1. Cr8Ru (No. 139), (001) biaxial strain, ε = +1.5%: r2SCAN density of states within about 0.2 eV of the Fermi energy 0.905 states/eV per atom, energy difference ΔE with respect to the unstrained lattice 9.425 meV atom⁻¹, average in-plane stress (tensile positive) 8.256 GPa